First-principles data

Formula; Symmetry; Functional; Hole density-of-states effective mass (HSE06) [mₑ]
SrS3; Pc; HSE06 with spin-orbit coupling where it matters, at 300 K; 0.97